| Crystal | Case | Theory | Remark | Infrared band strength per cell for out-of-plane polarisation [km/mol] |
|---|---|---|---|---|
| otherwise H-passivated (110) surface of Si | band of the Si-H stretch of SiH bonded to three Si (2 modes per cell) at the reacting site before the step Cl* + H* → HCl(g) (at two bonded surface atoms (Ge-Cl and Ge-H)), cell area 1.3 nm² | PBEsol | not checked against measurements | 8.6 |